DFT results

Task: estimate the RPBE ΔSCF on r²SCAN+rVV10 geometries result for a surface Co atom (bonded to 9 Co, and to O and C of the adsorbate; 0.1 Å above the adsorbate-free surface's top heavy atom) beside the adsorbed product of the step W(CO)5* → W(CO)4* + CO* (earlier: W(CO)6 dissociates at its bond to CO) on clean Co(0001) surface (adsorption density 1.19 nm⁻²) (remark: its lab check passed, but had no case like this; the product may have lower forms; about the mean of a spin-split line).
Answer: Co 2p3/2 binding energy shift relative to the substrate peak -0.17 eV